DFT results

Cd₃Hg₄SSe₆ (Cm)
functional: DFT-HSE06
calculated smallest direct gap: 0.523 eV

KYIn₂Cl₆ (R3), +1.5% shear, axes [11̄00] and [0001]
functional: DFT-PBEsol
calculated smallest direct gap: 3.710 eV

Na₂Ga₂SeTe₃ (Fmm2), -1.2% (010) biaxial strain
functional: DFT-PBEsol
calculated smallest direct gap: 0.529 eV

Al₄Te₄BrClI₂ (P1)
functional: HSE06+D3
calculated smallest direct gap: 2.840 eV
hole mass (harmonic mean over directions): 0.642 m_e

C₂H₂Cl₄ (P2₁/c), under 2 GPa pressure
functional: GW (G0W0@r²SCAN)
calculated smallest direct gap: 8.143 eV

SnGeP4Te8 (C2/m)
functional: DFT (LDA)
remark: doubtful: the gap is so narrow that the bands may be crossed or inverted
calculated smallest direct gap: 0.147 eV

SrSi₄O₉ (P6̄c2), at the lattice parameters of BaSi₄O₉
functional: DFT-HSE06
calculated smallest direct gap: 6.263 eV

Ga₄Al₃P₂As₅ (Imm2), under 4 GPa pressure
functional: DFT-HSE06
calculated smallest direct gap: 2.035 eV